GeSiP2 (space group Cm), sheet, 1 layer / HSE06@PBE / E_vac − E_CBM 3.65 eV
NbW₂CN₂(100) slab (space group C2), 12.1 Å film / GGA-PBE / N(E) within ~0.2 eV of EF 0.346 states/eV per atom
4H-SiC (space group P63mc), N substituting for C (site 1 of 2), 25% N / GGA-PBEsol / lattice parameter a 3.078 Å / unit-cell parameter c 9.912 Å / ⟨d⟩ from the doped site to its 4 NNs 1.884 Å / ΔV/V (per-atom volumes) -1.813 %
NaLiAg6 (space group C2/m) / GGA-PBE / N(E) within ~0.4 eV of EF 0.279 states/eV per atom
tapiolite ferrous tantalate(100) slab, 7.2 Å film / HSE06 hybrid DFT / E_vac − E_CBM 4.65 eV
nickel monosilicide(010) slab (space group Pmmn), 8.1 Å film / GGA-PBEsol / γ_surf 1.90 J/m^2
PdAu3 (space group I4/mmm), (100) surface, 6.1 Å film / WC / workfunction 5.22 eV
TaMoSe₄ (space group P-6m2), neutral Ta interstitial, 24-atom cell, from the pure elements / SCAN (remark: doubtful: it includes the strain energy of another functional's geometry) / formation energy 1.80 eV
beta-trigermanium tetranitride(0001) slab, 7.7 Å film / HSE06@PBE / ionisation energy 6.80 eV
HfPtSe₄, sheet / DFT-LDA / E_vac − E_CBM 4.79 eV
Ge₂Si₅ (space group P1), neutral Si vacancy (site 8 of 10), 28-atom cell / GGA-PBEsol / mean outward NN displacement Δr around the defect -0.384 Å / largest atomic shift in the host crystal 0.581 Å
Al3In (space group R-3m), neutral In-on-Al antisite, under -1.5% of biaxial strain in the (111) plane, 36-atom cell, In-rich / GGA-PBE / formation energy 0.53 eV